Simulation summary

crystal  space group  system  theory  remark  result
Sr3Ag9Zn2  Immm  Ca substituting for Sr (16-fold site), 16.7% Ca  DFT-PBEsol  -  DOS within ~0.4 eV of E$_F$ 0.379 states/eV per atom
BaO  -  (10$\bar{1}$0) slab, about 8 Å thick, with Ca for the outermost Ba  PBEsol+SOC  -  E$_{vac}$ − E$_{CBM}$ 2.1 eV
ordered NpAs$_{0.75}$P$_{0.25}$  Im$\bar{3}$m, no. 229  -  MACE-MPA-0 (machine-learned potential)  -  Voigt–Reuss–Hill shear modulus 15.73 GPa; Young's modulus (Voigt–Reuss–Hill average) 44.83 GPa; largest normal-mode wavenumber at the simulation cell's Brillouin-zone center 198.9 1/cm; isotropic Poisson ratio (VRH) 0.425; longitudinal acoustic velocity (polycrystalline average) 3.171 km/s; S-wave velocity of the polycrystalline material 1.146 km/s
Mg$_2$VO$_4$  Fd$\bar{3}$m, no. 227  $\mathrm{Pb_{V}}$ center, 1 in 4  DFT (LDA)  -  DOS within ~0.4 eV of E$_F$ 0.341 states/eV per atom; spin polarisation near the Fermi level 57.56 %; M$_{tot}$ per cell 1.869 μ_B; largest atomic spin magnetic moment 0.799 μ_B
Al2PSb  R3m  (11-20) surface, 6.2 Å film  DFT (LDA)  doubtful: it includes the strain energy of another functional's geometry  surface energy σ 0.8 J m-2
orthorhombic LaInO$_3$  Pnma, no. 62  $\mathrm{Re_{In}}$ center, 25% Re  mBJ  -  M$_{tot}$ per cell 2 μ_B; largest atomic spin magnetic moment 1.792 μ_B
ZnWO4  P2/c  Cd substituting for Zn, 1 in 4  DFT-HSE06  -  calculated widest DOS gap near the Fermi level E$_F$ 4.553 eV; calculated HOMO-LUMO gap 4.553 eV
TaMo2  P4/mmm  -  DFT-r2SCAN  -  DOS within ~0.2 eV of E$_F$ 0.439 states/eV per atom